When trigonal In₃Pd₂ (P3̄m1, no. 164) ((112̄0)-oriented single crystal, current direction [0001], completely diffuse boundary scattering at the surfaces) is calculated with r²SCAN + a Boltzmann size-effect model (remark: not checked against measurements; its bulk resistivity comes from a calculation that missed its lab check), the 295 K resistivity of a square nanowire, 5 nm × 5 nm cross-section is 35.1 μΩ cm, the 295 K resistivity of a square nanowire, 10 nm × 10 nm cross-section is 24.8 μΩ cm and the 295 K resistivity of a square nanowire, 20 nm × 20 nm cross-section is 18.7 μΩ cm.